Computed values

| Formula | System | Method | Remark | Result |
|---|---|---|---|---|
| amorphous Ga-Zn oxide (Ga:Zn = 2:1) | O atom (neighbours Ga at 1.84 Å (which has 3 O), Zn at 1.86 Å (3 O), Zn at 1.93 Å (4 O); 2.34 Å from the defect) at an O vacancy (charge 0; the missing O was bonded to 2 Ga and 1 Zn; nearest metals Ga at 1.5 Å, Ga at 1.6 Å, Zn at 2.4 Å, Zn at 3.1 Å and Ga at 3.2 Å), 1 eV broadening, energy scale calibrated to ZnO's measured peak | r2SCAN with a full core hole | such values missed their lab check; a learned potential made the glass | O K-edge absorption onset at a cross section of 0.25 Mb 531.79 eV; absorption-weighted mean photon energy ⟨E⟩ at the O K edge from 528 to 548 eV 538.81 eV; position of the 1st of 4 absorption peaks at the O K edge 534.0 eV; energy position of oxygen K-edge XANES peak 2 of 4 535.5 eV; O K-edge XAS peak energy E_peak (3rd of 4) 536.8 eV; O K-edge NEXAFS peak position (4th of 4) 541.4 eV |
| non-crystalline In–Ga–Zn oxide with [In]:[Ga]:[Zn] = 1:1:2 | O atom (of a hydroxyl; neighbours Zn at 1.97 Å (which has 4 O), Zn at 2.00 Å (4 O), Zn at 2.38 Å (4 O); H at 0.982 Å; 0.98 Å from the defect) at interstitial H (charge +1; as a hydroxyl; nearest metals Zn at 2.3 Å, Zn at 2.4 Å, Ga at 2.8 Å, Zn at 3.1 Å and Ga at 3.2 Å), 1 eV broadening, energy scale calibrated to ZnO's measured peak | LAK with a full core hole on r2SCAN geometries | such values missed their lab check; a learned potential made the glass | O K-edge absorption onset at a cross section of 0.25 Mb 533.18 eV; absorption-weighted mean photon energy ⟨E⟩ at the O K edge from 528 to 548 eV 539.52 eV; position of the 1st of 2 absorption peaks at the O K edge 536.8 eV; energy position of oxygen K-edge XANES peak 2 of 2 541.2 eV |
| amorphous In-Ga-Zn oxide (In:Ga:Zn = 2:3:1) | O atom (of a hydroxyl; neighbours Ga at 1.88 Å (which has 4 O), Ga at 1.95 Å (5 O); H at 1.011 Å; 1.01 Å from the defect) at interstitial H (charge +1; as a hydroxyl; nearest metals Ga at 2.3 Å, Ga at 2.5 Å, Ga at 2.5 Å, Ga at 2.9 Å and Zn at 3.0 Å), 1 eV broadening, energy scale calibrated to ZnO's measured peak | r2SCAN with half a core hole | such values missed their lab check; a learned potential made the glass; includes a lasting rearrangement of the glass | O K-edge absorption onset at a cross section of 0.25 Mb 533.91 eV; absorption-weighted mean photon energy ⟨E⟩ at the O K edge from 528 to 548 eV 540.84 eV; position of the 1st of 3 absorption peaks at the O K edge 536.3 eV; energy position of oxygen K-edge XANES peak 2 of 3 539.0 eV; O K-edge XAS peak energy E_peak (3rd of 3) 541.7 eV |
| amorphous InGaO_x (In/Ga = 1/2) | O atom (neighbours Ga at 1.83 Å (which has 5 O), Ga at 1.93 Å (5 O), In at 2.16 Å (6 O)), defect-free, quenched sample 6, 1 eV broadening, energy scale calibrated to ZnO's measured peak | r2SCAN with half a core hole | such values missed their lab check; a learned potential made the glass | O K-edge absorption onset at a cross section of 0.25 Mb 532.47 eV; absorption-weighted mean photon energy ⟨E⟩ at the O K edge from 528 to 548 eV 539.13 eV; position of the 1st of 3 absorption peaks at the O K edge 535.9 eV; energy position of oxygen K-edge XANES peak 2 of 3 538.7 eV; O K-edge XAS peak energy E_peak (3rd of 3) 543.2 eV |
| amorphous InGaO_x (In/Ga = 1/5) | O atom (neighbours Ga at 1.88 Å (which has 4 O), Ga at 1.91 Å (4 O), In at 2.14 Å (5 O)), defect-free, quenched sample 8, 1 eV broadening, energy scale calibrated to ZnO's measured peak | r2SCAN with a full core hole | such values missed their lab check; a learned potential made the glass | O K-edge absorption onset at a cross section of 0.25 Mb 532.61 eV; absorption-weighted mean photon energy ⟨E⟩ at the O K edge from 528 to 548 eV 538.39 eV; position of the 1st of 2 absorption peaks at the O K edge 534.3 eV; energy position of oxygen K-edge XANES peak 2 of 2 538.0 eV |
| non-crystalline In–Ga–Zn oxide with [In]:[Ga]:[Zn] = 2:1:3 | O atom (neighbours Ga at 1.89 Å (which has 4 O), Zn at 2.07 Å (5 O), Zn at 2.09 Å (4 O), In at 2.20 Å (6 O)), defect-free, quenched sample 5, 1 eV broadening, energy scale calibrated to ZnO's measured peak | LAK with a full core hole on r2SCAN geometries | such values missed their lab check; a learned potential made the glass | O K-edge absorption onset at a cross section of 0.25 Mb 532.31 eV; absorption-weighted mean photon energy ⟨E⟩ at the O K edge from 528 to 548 eV 538.58 eV; position of the 1st of 2 absorption peaks at the O K edge 534.2 eV; energy position of oxygen K-edge XANES peak 2 of 2 537.5 eV |
| InGaZnO4 (amorphous, low density, 4.75 g/cm³) | O atom (neighbours In at 2.13 Å (which has 4 O), In at 2.13 Å (5 O), Zn at 2.17 Å (4 O), In at 2.27 Å (5 O); 2.28 Å from the defect) at an O vacancy (charge +2; the missing O was bonded to 3 In and 1 Ga; nearest metals In at 2.4 Å, In at 2.6 Å, Ga at 2.7 Å, In at 3.0 Å and Zn at 3.6 Å), 1 eV broadening, energy scale calibrated to ZnO's measured peak | r2SCAN with a full core hole | such values missed their lab check; a learned potential made the glass; the structure isn't a minimum in HSE06; includes a lasting rearrangement of the glass | O K-edge absorption onset at a cross section of 0.25 Mb 531.46 eV; absorption-weighted mean photon energy ⟨E⟩ at the O K edge from 528 to 548 eV 538.10 eV; position of the 1st of 3 absorption peaks at the O K edge 532.9 eV; energy position of oxygen K-edge XANES peak 2 of 3 536.7 eV; O K-edge XAS peak energy E_peak (3rd of 3) 540.0 eV |
| non-crystalline In–Ga–Zn oxide with [In]:[Ga]:[Zn] = 1:4:1 | O atom (neighbours Ga at 1.90 Å (which has 6 O), Ga at 2.00 Å (6 O), In at 2.14 Å (5 O)), defect-free, quenched sample 2, 1 eV broadening, energy scale calibrated to ZnO's measured peak | r2SCAN with a full core hole | such values missed their lab check; a learned potential made the glass | O K-edge absorption onset at a cross section of 0.25 Mb 531.97 eV; absorption-weighted mean photon energy ⟨E⟩ at the O K edge from 528 to 548 eV 538.81 eV; position of the 1st of 3 absorption peaks at the O K edge 534.8 eV; energy position of oxygen K-edge XANES peak 2 of 3 539.3 eV; O K-edge XAS peak energy E_peak (3rd of 3) 544.8 eV |
| amorphous InZnO_x (In/Zn = 2/1) | O atom (neighbours Zn at 2.05 Å (which has 4 O), In at 2.05 Å (5 O), Zn at 2.07 Å (4 O), In at 2.28 Å (5 O); 2.5 Å from the defect) at an O vacancy (charge +2; the missing O was bonded to 1 In and 3 Zn; nearest metals Zn at 2.0 Å, Zn at 2.0 Å, Zn at 2.3 Å, In at 2.7 Å and In at 3.3 Å), 1 eV broadening, energy scale calibrated to ZnO's measured peak | r2SCAN with a full core hole | such values missed their lab check; a learned potential made the glass | O K-edge absorption onset at a cross section of 0.25 Mb 531.19 eV; absorption-weighted mean photon energy ⟨E⟩ at the O K edge from 528 to 548 eV 538.20 eV; position of the 1st of 3 absorption peaks at the O K edge 534.1 eV; energy position of oxygen K-edge XANES peak 2 of 3 535.8 eV; O K-edge XAS peak energy E_peak (3rd of 3) 544.3 eV |
| amorphous In-Ga-Zn oxide (In:Ga:Zn = 3:1:1) | O atom (neighbours Zn at 1.91 Å (which has 4 O), Zn at 1.97 Å (3 O), In at 2.04 Å (4 O); 2.39 Å from the defect) at an O vacancy (charge 0; the missing O was bonded to 2 In and 2 Zn; nearest metals Zn at 1.6 Å, Zn at 1.8 Å, In at 1.8 Å, In at 2.5 Å and Zn at 3.7 Å), 1 eV broadening, energy scale calibrated to ZnO's measured peak | r2SCAN with half a core hole | such values missed their lab check; a learned potential made the glass | O K-edge absorption onset at a cross section of 0.25 Mb 530.41 eV; absorption-weighted mean photon energy ⟨E⟩ at the O K edge from 528 to 548 eV 538.43 eV; position of the 1st of 4 absorption peaks at the O K edge 531.7 eV; energy position of oxygen K-edge XANES peak 2 of 4 534.1 eV; O K-edge XAS peak energy E_peak (3rd of 4) 536.8 eV; O K-edge NEXAFS peak position (4th of 4) 540.4 eV |
| non-crystalline In2O3 | O atom (neighbours In at 2.10 Å (which has 4 O), In at 2.17 Å (5 O), In at 2.24 Å (6 O), In at 2.41 Å (5 O); 2.57 Å from the defect) at an O vacancy (charge +2; the missing O was bonded to 3 In; nearest metals In at 2.2 Å, In at 2.4 Å, In at 2.6 Å, In at 3.0 Å and In at 3.4 Å), 1 eV broadening, energy scale calibrated to ZnO's measured peak | LAK with a full core hole on r2SCAN geometries | such values missed their lab check; a learned potential made the glass | O K-edge absorption onset at a cross section of 0.25 Mb 531.50 eV; absorption-weighted mean photon energy ⟨E⟩ at the O K edge from 528 to 548 eV 537.75 eV; O K-edge NEXAFS peak energy (sole peak) 533.3 eV |
| amorphous Ga-Zn oxide (Ga:Zn = 5:1) | O atom (neighbours Ga at 1.84 Å (which has 4 O), Ga at 1.90 Å (5 O), Ga at 2.05 Å (5 O)), defect-free, quenched sample 8, 1 eV broadening, energy scale calibrated to ZnO's measured peak | r2SCAN with a full core hole | such values missed their lab check; a learned potential made the glass | O K-edge absorption onset at a cross section of 0.25 Mb 532.51 eV; absorption-weighted mean photon energy ⟨E⟩ at the O K edge from 528 to 548 eV 538.81 eV; position of the 1st of 3 absorption peaks at the O K edge 534.9 eV; energy position of oxygen K-edge XANES peak 2 of 3 540.3 eV; O K-edge XAS peak energy E_peak (3rd of 3) 546.1 eV |
| non-crystalline In–Ga–Zn oxide with [In]:[Ga]:[Zn] = 3:2:1 | O atom (neighbours In at 2.03 Å (which has 7 O), In at 2.07 Å (6 O), In at 2.07 Å (6 O)), defect-free, quenched sample 4, 1 eV broadening, energy scale calibrated to ZnO's measured peak | r2SCAN with half a core hole | such values missed their lab check; a learned potential made the glass | O K-edge absorption onset at a cross section of 0.25 Mb 531.26 eV; absorption-weighted mean photon energy ⟨E⟩ at the O K edge from 528 to 548 eV 538.65 eV; position of the 1st of 3 absorption peaks at the O K edge 532.9 eV; energy position of oxygen K-edge XANES peak 2 of 3 539.3 eV; O K-edge XAS peak energy E_peak (3rd of 3) 544.3 eV |
| non-crystalline In–Ga–Zn oxide with [In]:[Ga]:[Zn] = 5:1:6 | O atom (of a hydroxyl; neighbours Zn at 1.98 Å (which has 4 O), Zn at 2.00 Å (4 O), In at 2.20 Å (5 O); H at 1.007 Å; 1.01 Å from the defect) at interstitial H (charge +1; as a hydroxyl; nearest metals Zn at 2.4 Å, Zn at 2.4 Å, In at 2.6 Å, Ga at 2.7 Å and In at 2.9 Å), 1 eV broadening, energy scale calibrated to ZnO's measured peak | r2SCAN with a full core hole | such values missed their lab check; a learned potential made the glass | O K-edge absorption onset at a cross section of 0.25 Mb 533.87 eV; absorption-weighted mean photon energy ⟨E⟩ at the O K edge from 528 to 548 eV 539.61 eV; O K-edge NEXAFS peak energy (sole peak) 539.1 eV |
| amorphous InGaO_x (In/Ga = 1/1) | O atom (neighbours In at 2.09 Å (which has 5 O), In at 2.13 Å (6 O), Ga at 2.19 Å (5 O), In at 2.23 Å (6 O)), defect-free, quenched sample 2, rearranged to a lower form, 1 eV broadening, energy scale calibrated to ZnO's measured peak | r2SCAN with half a core hole | such values missed their lab check; a learned potential made the glass | O K-edge absorption onset at a cross section of 0.25 Mb 531.22 eV; absorption-weighted mean photon energy ⟨E⟩ at the O K edge from 528 to 548 eV 538.60 eV; position of the 1st of 2 absorption peaks at the O K edge 532.9 eV; energy position of oxygen K-edge XANES peak 2 of 2 539.6 eV |
| non-crystalline In–Ga–Zn oxide with [In]:[Ga]:[Zn] = 10:1:1 | O atom (of those within 4 Å) whose 1s level changes most at an O vacancy (charge 0) | r2SCAN with half a core hole | such values missed their lab check; a learned potential made the glass; some sites may ionize in a larger cell; some sites aren't minima in HSE06; some sites include a lasting rearrangement of the glass | arithmetic mean of the oxygen K-edge onsets of 26 sites (defined at 0.25 Mb, 1 eV spectral broadening, energy axis calibrated with the measured ZnO peak) 531.07 eV; minimum O K-edge absorption onset over 26 sites (cross-section threshold 0.25 Mb, 1 eV broadening, calibrated to the measured ZnO peak) 530.51 eV; O K-edge onset (σ = 0.25 Mb, 1 eV broadening, calibrated to expt. ZnO peak, max. of 26 sites) 532.28 eV; 1σ width of the distribution of O K-edge absorption onset energies over 26 sites 0.39 eV; O K-edge absorption onset averaged over the 4 sites bonded to 2 In and 1 Ga (0.25 Mb threshold, 1 eV broadening, calibrated to the measured ZnO peak) 531.32 eV; site-averaged O K-edge XANES onset energy (6 sites with 3 In nearest neighbors, 0.25 Mb cross-section criterion, 1 eV broadening, energy scale aligned with the measured ZnO peak) 530.82 eV |
| amorphous GaZnO_x (Ga/Zn = 1/1) | O atom (neighbours Zn at 1.84 Å (which has 4 O), Zn at 1.85 Å (4 O), Zn at 1.94 Å (4 O)), defect-free, quenched sample 1, 1 eV broadening, energy scale calibrated to ZnO's measured peak | LAK with a full core hole on r2SCAN geometries | such values missed their lab check; a learned potential made the glass | O K-edge absorption onset at a cross section of 0.25 Mb 531.66 eV; absorption-weighted mean photon energy ⟨E⟩ at the O K edge from 528 to 548 eV 538.48 eV; position of the 1st of 3 absorption peaks at the O K edge 534.6 eV; energy position of oxygen K-edge XANES peak 2 of 3 542.1 eV; O K-edge XAS peak energy E_peak (3rd of 3) 545.0 eV |
| non-crystalline In–Ga–Zn oxide with [In]:[Ga]:[Zn] = 1:2:1 | O atom (of a hydroxyl; neighbours Ga at 2.03 Å (which has 5 O), Zn at 2.04 Å (4 O), In at 2.16 Å (6 O); H at 0.994 Å; 0.99 Å from the defect) at interstitial H (charge +1; as a hydroxyl; nearest metals Zn at 2.4 Å, Ga at 2.5 Å, In at 2.7 Å, Zn at 2.8 Å and Zn at 2.9 Å), 1 eV broadening, energy scale calibrated to ZnO's measured peak | r2SCAN with a full core hole | such values missed their lab check; a learned potential made the glass | O K-edge absorption onset at a cross section of 0.25 Mb 534.19 eV; absorption-weighted mean photon energy ⟨E⟩ at the O K edge from 528 to 548 eV 539.73 eV; position of the 1st of 3 absorption peaks at the O K edge 536.8 eV; energy position of oxygen K-edge XANES peak 2 of 3 538.5 eV; O K-edge XAS peak energy E_peak (3rd of 3) 540.8 eV |
| non-crystalline In–Ga–Zn oxide with [In]:[Ga]:[Zn] = 4:1:1 | O atom (neighbours In at 2.04 Å (which has 5 O), In at 2.10 Å (5 O), In at 2.11 Å (5 O), In at 2.44 Å (7 O)), defect-free, quenched sample 7, rearranged to a lower form, 1 eV broadening, energy scale calibrated to ZnO's measured peak | r2SCAN with half a core hole | such values missed their lab check; a learned potential made the glass | O K-edge absorption onset at a cross section of 0.25 Mb 531.81 eV; absorption-weighted mean photon energy ⟨E⟩ at the O K edge from 528 to 548 eV 538.56 eV; position of the 1st of 2 absorption peaks at the O K edge 533.3 eV; energy position of oxygen K-edge XANES peak 2 of 2 539.1 eV |
| amorphous In-Ga-Zn oxide (In:Ga:Zn = 5:1:3) | O atom (neighbours Zn at 2.11 Å (which has 5 O), In at 2.11 Å (5 O), Zn at 2.12 Å (5 O), In at 2.21 Å (6 O)), defect-free, quenched sample 5, 1 eV broadening, energy scale calibrated to ZnO's measured peak | r2SCAN with a full core hole | such values missed their lab check; a learned potential made the glass | O K-edge absorption onset at a cross section of 0.25 Mb 531.23 eV; absorption-weighted mean photon energy ⟨E⟩ at the O K edge from 528 to 548 eV 538.25 eV; position of the 1st of 3 absorption peaks at the O K edge 534.2 eV; energy position of oxygen K-edge XANES peak 2 of 3 537.8 eV; O K-edge XAS peak energy E_peak (3rd of 3) 546.8 eV |
| amorphous In-Ga-Zn oxide (In:Ga:Zn = 1:1:4) | O atom (neighbours Zn at 1.84 Å (which has 3 O), Zn at 1.96 Å (5 O), In at 2.13 Å (5 O)), defect-free, quenched sample 5, 1 eV broadening, energy scale calibrated to ZnO's measured peak | r2SCAN with a full core hole | such values missed their lab check; a learned potential made the glass | O K-edge absorption onset at a cross section of 0.25 Mb 531.39 eV; absorption-weighted mean photon energy ⟨E⟩ at the O K edge from 528 to 548 eV 538.22 eV; position of the 1st of 3 absorption peaks at the O K edge 533.7 eV; energy position of oxygen K-edge XANES peak 2 of 3 538.0 eV; O K-edge XAS peak energy E_peak (3rd of 3) 543.6 eV |
| amorphous InZnO_x (In/Zn = 1/5) | O atom (neighbours Zn at 1.94 Å (which has 4 O), Zn at 1.96 Å (4 O), Zn at 2.00 Å (4 O), In at 2.20 Å (6 O)), defect-free, quenched sample 1, 1 eV broadening, energy scale calibrated to ZnO's measured peak | r2SCAN with half a core hole | such values missed their lab check; a learned potential made the glass | O K-edge absorption onset at a cross section of 0.25 Mb 532.25 eV; absorption-weighted mean photon energy ⟨E⟩ at the O K edge from 528 to 548 eV 538.60 eV; position of the 1st of 3 absorption peaks at the O K edge 536.6 eV; energy position of oxygen K-edge XANES peak 2 of 3 538.8 eV; O K-edge XAS peak energy E_peak (3rd of 3) 544.0 eV |
| amorphous GaZnO_x (Ga/Zn = 1/2) | O atom (of a hydroxyl; neighbours Zn at 1.97 Å (which has 4 O), Zn at 2.07 Å (4 O), Zn at 2.08 Å (4 O); H at 0.973 Å; 0.97 Å from the defect) at interstitial H (charge +1; as a hydroxyl; nearest metals Zn at 2.5 Å, Zn at 2.5 Å, Zn at 2.5 Å, Zn at 2.8 Å and Zn at 2.8 Å), 1 eV broadening, energy scale calibrated to ZnO's measured peak | r2SCAN with half a core hole | such values missed their lab check; a learned potential made the glass | O K-edge absorption onset at a cross section of 0.25 Mb 534.41 eV; absorption-weighted mean photon energy ⟨E⟩ at the O K edge from 528 to 548 eV 540.07 eV; position of the 1st of 3 absorption peaks at the O K edge 537.2 eV; energy position of oxygen K-edge XANES peak 2 of 3 538.8 eV; O K-edge XAS peak energy E_peak (3rd of 3) 543.9 eV |